Crystal; Space group; System; Theory; Remark; Result; measured
monoclinic SbAsO3; P2_1/c; 2D sheet, 2 layers; HSE06+D3; -; electron affinity 1.68 eV; -
monoclinic lead sulfide (PbS); P2_1/m; (010) face, 6.0 Å film; HSE06; -; calculated band gap 1.68 eV; bulk PbS (rock salt): band gap 0.4 eV (end member of PbS-SrS alloy series)
monoclinic CuAgSi4P6; Cm; -; SOGGA; -; energy of formation -0.16 eV/atom; -
Cd4HgSSe4; Imm2; -; PBEsol; -; lowest optical phonon at the zone centre (negative if imaginary) 25.55 cm⁻¹; -
monoclinic Fe5Pd7; C2/m; -; r²SCAN+rVV10; doubtful: it includes the strain energy of another functional's geometry; energy of formation -0.11 eV/atom; -
monoclinic CdGa4Bi4S; Cm; neutral Li interstitial (Li_i), 30-atom cell; PBEsol; -; largest shift of a host atom 0.092 Å; -
rhombohedral Ba4Zn2In(0001) surface; R-3m; 9.3 Å film; r2SCAN; -; surface energy 0.28 J/m2; -
Ni4AuGa3; P4/mmm; neutral Ni-on-Ga antisite (site 2 of 3), 32-atom cell, from the pure elements; r²SCAN+rVV10; doubtful: it includes the strain energy of another functional's geometry; defect formation energy 1.14 eV; -